DFT results

adsorbate-free Ir (111) facet, surface Ir atom (bonded to 9 Ir, and to Ti of the adsorbate; level with the adsorbate-free surface's top heavy atom) beside intact adsorbed TiI4, surface concentration Γ = 0.98 nm⁻² by RPBE ΔSCF on r2SCAN+rVV10 geometries (remark: its lab check passed, but had no case like this; partly dissociated, with a bond stretched by over 18%; at best metastable, as a reacted form is lower) → Ir 4f7/2 core-level binding energy (CLBE, Fermi-level reference, aligned to one measured peak) 60.53 eV, Ir 4f7/2 CLS relative to the substrate component -0.28 eV